Simulation summary

Formula  Space group  System  Theory  Remark  Result
a Si dangling bond (backed by three O) near the interface of SiO2 on Si0.75Ge0.25(001) strained to Si  -  3.6 Å into the amorphous SiO2 from interface 2, total charge 0, reaction: Si-H + H2O → Si-OH + H2  RPBE + transition-state theory with a kT/h prefactor  one path at one site in one model; the products have a lower arrangement; not checked against measurements  log10(k<sub>rev</sub>/s⁻¹) with zero-point energy correction at 125 °C -10.1; log10(k<sub>rev</sub>/s⁻¹) with zero-point energy correction at 400 °C -0.5
C<sub>3</sub>H<sub>4</sub>N<sub>2</sub> binding to [Ru(H<sub>2</sub>O)<sub>6</sub>]²⁺ in water (giving [Ru(C<sub>3</sub>H<sub>4</sub>N<sub>2</sub>)(H<sub>2</sub>O)<sub>5</sub>]²⁺ + H<sub>2</sub>O)  -  ligand, in any protonation state: pyrazole  r2SCAN-D4/SMD//B3LYP-D4 with no outer waters  the same calculation in ωB97M-V/SMD missed its lab check; the method's mean absolute error on like measurements is 8.8 log units  log10 K<sub>assoc</sub> at T = 25 °C 11.0
substitutional N on the O site in amorphous In-Ga-O (In:Ga = 1:1)  -  charge -1, as a nitride ion, with N bonded to Ga at 1.82 Å, Ga at 1.83 Å, In at 2.11 Å  DFT-r2SCAN  a learned potential made the glass  largest harmonic vibrational wavenumber with only the defect atoms free to move 836 cm⁻¹; QTAIM charge of that N atom -1.60 e
cubic ruthenium aluminide (RuAl)  Pm-3m, No. 221  biaxial tension, ε<sub>xx</sub> = ε<sub>yy</sub>, σ<sub>zz</sub> = 0, z ⊥ (110)  DFT-r2SCAN  run without spin, though a magnetic state lies lower at the highest stress; past the first instability in r2SCAN  minimum Al–Al distance at maximum stress among atoms that are neighbors in the unstrained crystal 3.03 Å; maximum Al-Al distance at maximum stress among pairs that are neighbors at zero strain 3.31 Å
aqueous cleavage of the Si-O bond of Si(OH)2F-OSi(OH)3 (a cluster model of SiO2) by water (helped by acetic acid)  -  3 additional explicit water molecules, 1 M etchant, associative mechanism  ωB97M-V/SMD//B3LYP-D4  this method missed its lab check  ΔE<sub>el</sub>(separated reactants → product complex) -49.9 kJ/mol
substitutional N on the O site in amorphous In-Ga-O (In:Ga = 1:2)  -  where the removed O had bonds to Ga (1.85 and 2.21 Å) and In (2.12 and 2.19 Å)  DD-PBE0  a learned potential made the glass; not checked against measurements, and a related check on crystals missed; one site in one model  energy change on filling the oxygen vacancy from ½N<sub>2</sub> (charge 0 before and -1 after, Fermi level at the conduction band edge, negative if favourable) -1.43 eV; energy change on filling the oxygen vacancy from ½N<sub>2</sub> (charge +2 before and -1 after, Fermi level at the conduction band edge, negative if favourable) -3.16 eV
the gas-phase dissociative ionization e⁻ + SiHMe(OEt) → SiH(OEt) + CH3⁺ + 2 e⁻  -  -  B2GP-PLYP-D3(BJ)//ωB97X-D3(BJ)  not checked against measurements  thermochemical threshold at 0 K 12.01 eV
tetragonal YGa<sub>6</sub>  P4/nbm, No. 125  DFT-r2SCAN optimised crystal structure  r2SCAN + Boltzmann transport with a constant relaxation time  this method missed its lab check on Hall coefficients for a constant mean free path; so anisotropic that a polycrystal's value can lie far from the mean  ordinary Hall coefficient for B ∥ a and ω<sub>cτ</sub> ≪ 1 at 295 K (R<sub>H</sub> < 0 for electrons) -4.49 ×10⁻¹⁰ m³/C; 295 K low-field ordinary Hall coefficient (B along c, electrons negative, holes positive) 0.447 ×10⁻¹⁰ m³/C; orientation-averaged normal Hall coefficient at 295 K (low field, negative for n-type conduction) -2.84 ×10⁻¹⁰ m³/C
gas-phase dissociation n-C3F7OCH3⁻ (in loosely held pieces) → C2F5⁻ + CH3OCF2  -  parent molecule: heptafluoropropyl methyl ether  ωB97M-V//ωB97X-D3(BJ)  not checked against measurements  fragmentation energy at 0 K 2.77 eV
glassy InGaZnO<sub>4</sub>  -  O atom (bonded to 3 In and 1 Zn; 3.60 Å from the defect) at interstitial H (charge +1; as a hydroxyl; nearest metals Ga at 2.3 Å, Zn at 2.5 Å, Zn at 2.5 Å, In at 2.6 Å and Zn at 2.7 Å)  DFT-r2SCAN  not checked against measurements; a learned potential made the glass; without the cell's charged background, about 0.2 eV higher per unit of positive charge; with the core hole its sign may differ  O 1s XPS binding energy shift (initial-state approximation) referenced to the mean of all O sites in the defect-free film 0.33 eV; O 1s BE shift (initial state only, same atom, defective minus pristine) 0.07 eV
amorphous oxide of In and Ga in the atomic ratio 2:1  -  In atom (neighbours O at 2.04, 2.08, 2.16 and 2.51 Å; nearest metal In at 3.10 Å; 1.86 Å from the defect) with the most spin in its sphere at an O vacancy (charge +1; the missing O was bonded to 3 In and 1 Ga; nearest metals In at 1.9 Å, In at 2.1 Å, Ga at 2.2 Å, In at 2.7 Å and Ga at 3.3 Å)  DFT-r2SCAN  not checked against measurements; a learned potential made the glass; this method's Ga and In couplings were 30 to 70% too small in two measured radicals; the isotropic part lacks core polarization; this form is never the stable one in HSE06  ¹¹⁵In isotropic hyperfine coupling constant 3493 MHz; ¹¹⁵In hyperfine coupling tensor principal component (smallest in magnitude) 3402 MHz; principal ¹¹⁵In hyperfine coupling constant of intermediate magnitude 3408 MHz; largest-magnitude principal value of the ¹¹⁵In hyperfine tensor 3668 MHz
Si<sub>3</sub>N<sub>4</sub>/GaN system (polar GaN orientations)  -  N atom (bonded to 2 Si at 1.60 to 1.62 Å with an angle of 144°; 2.8 Å from the defect's centre; 3.5 Å into the amorphous Si3N4 from the interface at the Ga face (0001) of GaN) at an N vacancy (charge -1; 5.1 Å into the amorphous Si3N4 from the interface at the Ga face (0001) of GaN) in a stack  PBEsol ΔSCF on HSE06 geometries  atoms' shifts narrowly missed their lab check; one small model of the interface; includes a wider rearrangement of the stack  N 1s core-level shift relative to the same atom in the defect-free structure -2.48 eV; initial-state part of the defect-induced N 1s BE shift (same atom, with vs. without the defect) -2.11 eV; ΔE<sub>B</sub>^final(N 1s), screening term only, vs. the same atom without the defect -0.37 eV
a free-standing (100) film of 6 cation layers cut from polar orthorhombic (Pca21) ZrO2  -  polar axis c, 1×2 cell, bare, doped with 1 Ge for Zr per 51 Å² cell, dopants in the middle layers  LDA on r2SCAN+rVV10 geometries  not checked against measurements; includes the doped film's leaving its phase  Ge solution energy with rutile GeO<sub>2</sub> as reactant and monoclinic ZrO<sub>2</sub> as product -0.208 eV per Ge; absolute value of the change in the vacuum potential jump on dopant incorporation 0.02 eV
SiCl4 adsorbed on GaAs(100)-(2×2), ending in As dimers with one H each  -  coverage 0.78 per nm², intact  r2SCAN+rVV10  -  shortest adsorbate-surface Cl(ads)···As(surf) contact (non-bonded) 3.66 Å; largest Si-Cl bond length change upon adsorption 0.007 Å
a-In–Ga–Zn–O with cation ratio In:Ga:Zn = 2:3:1  -  O atom (bonded to 1 In and 2 Ga at 1.83 to 2.15 Å), quenched, defect-free, sample ID 1  LAK on r2SCAN geometries  such values missed their lab check; a learned potential made the glass  electric quadrupole coupling constant C_Q of the O-17 nucleus 4.99 MHz
gaseous IrOCl4  -  name: tetrachlorooxoiridium  r2SCAN-D4//ωB97X-D3(BJ)  not checked against measurements; lacks the spin-orbit correction  vertical IE 9.98 eV
the reaction IrF* + H* → Ir* + HF* on Ir(211)  -  -  rev-vdW-DF2  this method missed its lab check; the saddle is only one stage's, and another may be higher; DFT didn't follow the whole path  E<sub>a</sub> relative to separately adsorbed reactants 1.29 eV
SiI<sub>3</sub>CH<sub>3</sub>(ads) → CH<sub>3</sub>(ads) + SiI<sub>3</sub>(ads) on Si-terminated t-WSi<sub>2</sub>(112)  -  -  RPBE//rev-vdW-DF2  only an estimate, as no saddle converged  transition-state energy referenced to the vapour-phase reactant 1.77 eV
the reaction Mo((CH3)3CN)* → Mo(CH3C(CH2)(CH3)N)* + H* on Si-terminated hexagonal MoSi2(10-11)  -  -  RPBE//rev-vdW-DF2  -  activation energy (E<sub>a</sub>) relative to the adsorbed reactant state 2.01 eV
gaseous TiCl4(OMe2)⁻  -  doublet, anion of: tetrachloro(dimethyl ether)titanium  ωB97X-D3(BJ)  -  highest Cl Hirshfeld spin population 0.03; Hirshfeld spin population on the dimethyl ether ligand 0.02
the gas-phase dissociative electron attachment e⁻ + Mg(OH)(OiPr) → Mg(OiPr)⁻ + OH  -  -  PBE0-D3(BJ)//ωB97X-D3(BJ)  not checked against measurements  thermochemical threshold at 0 K 3.16 eV
bare (111) face of copper  -  reaction [CHO2]* + HfCp(NMe2)3 → NMe2* + [CHO2]Hf(C5H5)(NMe2)2* (HfCp(NMe2)3 = (cyclopentadienyl)tris(dimethylamido)hafnium) at a full inhibitor layer of HCOOH (bound by HCOOH → CHO2* + ½ H2; 6.7 per nm²), supercell area of 1.48 nm²  optB88-vdW//r2SCAN+rVV10  not checked against measurements; a surface atom is drawn up, over an unknown barrier  final-state energy with products adsorbed, relative to reactants at infinite separation -0.47 eV
monoclinic (P21/c) Hf0.5Zr0.5O2 with Ga on 12.5% of the cation sites and compensating vacancies on 3.12% of the O sites  -  clamped to the polar phase's (111) plane at -2% biaxial strain, in its own lowest orientation, one quasi-random Hf14Zr14Ga4O62 cell  DFT-PBEsol  not checked against measurements  shortest pseudocubic lattice parameter 5.039 Å; intermediate pseudocubic lattice parameter 5.118 Å; largest of the three pseudocubic cell lengths 5.322 Å
gaseous Bi(vinyl)2  -  name: divinylbismuth  ωB97M-V without VV10//ωB97X-D3(BJ)  not checked against measurements  isotropic static electronic polarizability 15.5 Å^3
gaseous Ir(acac)(C4H6)  -  name: (acetylacetonato)(butadiene)iridium  binary-encounter-Bethe (BEB) theory on Hartree-Fock orbitals with an ωB97M-V threshold  not checked against measurements; Hartree-Fock's electronic state may differ from DFT's  total electron impact ionisation cross-section at 50 eV 27.9 Å²; total electron impact ionisation cross-section at 70 eV 29.8 Å²; total electron impact ionisation cross-section at 100 eV 29.4 Å²; total electron impact ionisation cross-section at 200 eV 23.8 Å²; total electron impact ionisation cross-section at 500 eV 14.2 Å²; total electron impact ionisation cross-section at 1000 eV 8.64 Å²
beta-gallia  C2/m, No. 12  vacancy-vacancy pair (V<sub>O</sub>–V<sub>O</sub>), O sites with 3 Ga ligands, mean bond length 1.91 Å, and 3 Ga ligands, mean bond length 1.87 Å, net spin moment 0 μB when the charge is +2 and 1 μB when it is +1  DD-r2SCAN + one-dimensional multiphonon theory with HSE06 coupling  one charge is never the lowest (negative U); from an extrapolated curve; near or past the s-wave limit, so it only shows fast capture; such values missed their lab check badly, and real capture can be far faster  σ<sub>n</sub> (direct multiphonon, 300 K, q = +2) 1.4e-12 cm²
Cl-doped β-Ga<sub>2</sub>O<sub>3</sub> (C2/m, 5.56% of O sites substituted, 3.2×10²¹ cm⁻³)  -  periodic array of neutral dopants, site beside 3 Ga (1 of them tetrahedral), at the undoped r2SCAN lattice, no spin-orbit coupling  DFT-r2SCAN  the same calculation in HSE06 missed its lab check  increase in the optical gap ΔE<sub>g</sub>,opt (undoped host, rigid bands, equal electron density) 1.910 eV; Drude effective mass of the dopant-free host with as many conduction electrons, modelled with rigid bands 0.593 m₀; unscreened Drude plasma frequency of the pure host with equivalent rigid-band electron doping 2.72 eV
two-atom system of uncharged F and Pt in free space  -  lowest state found, repulsive part of V(R), classical collision of moving F with stationary Pt, lab-frame projectile energy  scalar-relativistic r2SCAN  not checked against measurements  S<sub>n</sub>(E = 110 eV) 54.9 eV Å²; S<sub>n</sub>(E = 329 eV) 102 eV Å²; S<sub>n</sub>(E = 1097 eV) 180 eV Å²; S<sub>n</sub>(E = 3292 eV) 268 eV Å²
a-In–Ga–Zn–O with cation ratio In:Ga:Zn = 5:1:6  -  O atom (bonded to 2 In and 2 Zn; 3.49 Å from the defect) at interstitial H (charge +1; as a hydroxyl; nearest metals Zn at 2.2 Å, Zn at 2.3 Å, Zn at 2.4 Å, In at 2.8 Å and In at 2.9 Å)  DFT-r2SCAN  such values missed their lab check; a learned potential made the glass  electric quadrupole coupling constant C_Q of the O-17 nucleus -2.57 MHz; asymmetry parameter of the nuclear quadrupole interaction 0.30
perovskite-structured NaTaO<sub>3</sub>  -  coherent (001) layer, biaxial misfit strain u<sub>m</sub> = -1%, Pnma phase, pseudo-cubic axes ordered a ≤ b  DFT (LDA)  not checked against measurements  lattice constant a 3.808 Å; unit cell parameter b 3.808 Å; length of lattice vector c 3.872 Å; V/Z 56.15 Å^3; average cation–anion–cation bond angle between linked octahedra 153.9 degrees
gallium(III) nitride (GaN)  -  interstitial ruthenium  G0W0@r2SCAN + r2SCAN relaxation energies  a lower state may be missing; less sure for a partly filled d or f shell; a charge may not be stable; the host's gap may be too narrow; not converged with the cell's size; not checked against measurements  transition level ε(0/-) measured from the VBM 3.44 eV
a-HfO<sub>2</sub> (6.7 OH/nm²)  -  reaction O-[C4H12NSi]* + HfCl4 → O-HfCl3* + [C4H12NSi]Cl at a full inhibitor layer of bis(dimethylamino)dimethylsilane (bound by SiMe2(NMe2)2 + H* → SiC4H12N* + C2H7N; 1.7 per nm²), supercell area of 1.19 nm²  HSE06-D3(BJ)//r2SCAN+rVV10  not checked against measurements; an unconfirmed saddle; one patch of a glass that a learned potential made  E<sub>TS</sub> relative to the separated reactants 0.80 eV; activation energy from the adsorbed state 3.25 eV